Computed values

TiMo2Si3Ge3 (space group C2) by r2SCAN-L (remark: doubtful: it includes the strain energy of another functional's geometry) -> mixing enthalpy with respect to C222 TiMo₂Ge₆ and C222 TiMo₂Si₆ 31.99 meV atom⁻¹